Computed values

Task: estimate the rev-vdW-DF2//r2SCAN+rVV10 result for a neutral Zn atom on Ga's site in clean GaN(11-20) (1.14 nm² cell) (remark: r2SCAN+rVV10 missed its lab check; may include the trapping of the dopant's carrier).
Answer: segregation energy from the fifth atomic layer to the top atomic layer (negative if favourable) -0.50 eV, segregation energy from the fifth atomic layer to the second atomic layer (negative if favourable) -0.02 eV, third-atomic-layer segregation energy referenced to the fifth atomic layer (negative if exothermic) -0.09 eV and segregation energy from the fifth atomic layer to the fourth atomic layer (negative if favourable) 0.08 eV

Q: What does HSE06-D3(BJ)//r2SCAN+rVV10 give for a neutral Si atom on Al's site in clean AlN(11-20) (1.07 nm² cell) (remark: r2SCAN+rVV10 missed its lab check; the reference has a trapped carrier, so it depends on that one's depth)?
A: The segregation energy from the fifth atomic layer to the top atomic layer (negative if favourable) is -1.54 eV, the segregation energy from the fifth atomic layer to the second atomic layer (negative if favourable) is -0.84 eV and the segregation energy from the fifth atomic layer to the third atomic layer (negative if favourable) is -0.50 eV.

Task: estimate the rev-vdW-DF2//r2SCAN+rVV10 result for a neutral Ge atom on Ga's site in clean GaN(11-20) (1.14 nm² cell) (remark: r2SCAN+rVV10 missed its lab check; the reference has a trapped carrier, so it depends on that one's depth).
Answer: segregation energy from the fifth atomic layer to the top atomic layer (negative if favourable) -1.21 eV, segregation energy from the fifth atomic layer to the second atomic layer (negative if favourable) -0.51 eV, third-atomic-layer segregation energy referenced to the fifth atomic layer (negative if exothermic) -0.32 eV and segregation energy from the fifth atomic layer to the fourth atomic layer (negative if favourable) -0.13 eV

Q: What does rev-vdW-DF2//r2SCAN+rVV10 give for a neutral Ge atom on Si's site in H-capped 4H-SiC(11-20) (cell area 1.07 nm²) (remark: r2SCAN+rVV10 missed its lab check)?
A: The segregation energy from the fifth atomic layer to the top atomic layer (negative if favourable) is -0.26 eV, the segregation energy from the fifth atomic layer to the second atomic layer (negative if favourable) is -0.03 eV, the segregation energy from the fifth atomic layer to the third atomic layer (negative if favourable) is -0.01 eV and the segregation energy from the fifth atomic layer to the fourth atomic layer (negative if favourable) is 0.00 eV.

Task: estimate the RPBE//r2SCAN+rVV10 result for a neutral Ga atom on Al's site in clean (11-20)-oriented AlN surface (cell area 1.07 nm²) (remark: r2SCAN+rVV10 missed its lab check).
Answer: segregation energy from the fifth atomic layer to the top atomic layer (negative if favourable) -0.40 eV, segregation energy from the fifth atomic layer to the second atomic layer (negative if favourable) 0.01 eV, segregation energy from the fifth atomic layer to the third atomic layer (negative if favourable) -0.03 eV and segregation energy from the fifth atomic layer to the fourth atomic layer (negative if favourable) 0.00 eV

Task: estimate the HSE06-D3(BJ)//r2SCAN+rVV10 result for a neutral O atom on C's site in H-capped 4H-SiC(000-1) (cell area 0.98 nm²) (remark: r2SCAN+rVV10 missed its lab check; includes a rearrangement of the surface; other bonds change too).
Answer: segregation energy from the fifth atomic layer to the top atomic layer (negative if favourable) -1.96 eV

Task: estimate the ωB97M-V//r2SCAN+rVV10 result for a neutral In atom on Ga's site in GaN(11-20) surface without adsorbates (1.14 nm² supercell) (remark: r2SCAN+rVV10 missed its lab check).
Answer: segregation energy from the fifth atomic layer to the top atomic layer (negative if favourable) -0.19 eV, segregation energy from the fifth atomic layer to the second atomic layer (negative if favourable) -0.03 eV, third-atomic-layer segregation energy referenced to the fifth atomic layer (negative if exothermic) -0.07 eV and segregation energy from the fifth atomic layer to the fourth atomic layer (negative if favourable) 0.03 eV

Q: What does r2SCAN+rVV10 give for a neutral Al atom on Si's site in H-passivated 4H-SiC(11-20) (1.07 nm² supercell) (remark: this method missed its lab check)?
A: The segregation energy from the fifth atomic layer to the top atomic layer (negative if favourable) is 0.39 eV, the segregation energy from the fifth atomic layer to the second atomic layer (negative if favourable) is 0.10 eV, the third-atomic-layer segregation energy referenced to the fifth atomic layer (negative if exothermic) is -0.01 eV, the segregation energy from the fifth atomic layer to the fourth atomic layer (negative if favourable) is 0.00 eV and the segregation energy from the fifth atomic layer to the top atomic layer, with that site's H gone to the gas as ½ H2 (negative if favourable) is -0.62 eV.